* U2Ir2Sn in P4/mbm, No. 127: HISS density of states within about 0.4 eV of the Fermi level 0.437 states/eV per atom, spin polarisation near the Fermi level 11.18 %, largest spin moment on one atom 1.934 μB
* YRhPtSi2 in I-4m2, No. 119, neutral Si monovacancy, supercell size: 25 atoms: HSE06 density of states within about 0.4 eV of the Fermi level 0.377 states/eV per atom
* ScAu2AgGa2 in P-3m1, Zr substituting for Sc, 1 in 6: PBEsol density of states within about 0.4 eV of the Fermi level 0.448 states/eV per atom
* Li2In4Bi2SeS3 in C2: PBEsol (remark: doubtful) density of states within about 0.4 eV of the Fermi level 0.123 states/eV per atom
* Mn2Ga2AlIn in Amm2, No. 38: HSE06 density of states within about 0.4 eV of the Fermi level 0.348 states/eV per atom, spin polarisation near the Fermi level -22.59 %, largest spin moment on one atom 3.932 μB
* Hf3Zr3C4N2 in P-3m1, No. 164: HSE06 density of states within about 0.4 eV of the Fermi level 0.151 states/eV per atom
* C15 ZrMo2: PBEsol density of states within about 0.4 eV of the Fermi level 0.627 states/eV per atom
* ZrTiAu6 in C2/m, Na substituting for Zr, 1 in 4: PBEsol density of states within about 0.4 eV of the Fermi level 0.604 states/eV per atom
* Zr4Ga2BC in P2/m, No. 10: r2SCAN density of states within about 0.4 eV of the Fermi level 0.453 states/eV per atom, energy of mixing from Zr2GaC and Zr2GaB in the R-3m structure 0.541 meV/atom
* Ni9Si2Sb in P4/mmm, No. 123, substitutional Co on the Ni site (site 2 of 4), with 11.1% cobalt: HISS density of states within about 0.4 eV of the Fermi level 0.283 states/eV per atom
* IrAl5 in I4/mcm, No. 140, neutral Ir monovacancy, supercell size: 48 atoms: HSE06 density of states within about 0.4 eV of the Fermi level 0.253 states/eV per atom
* V5Co in Cmmm, No. 65: HISS density of states within about 0.4 eV of the Fermi level 0.598 states/eV per atom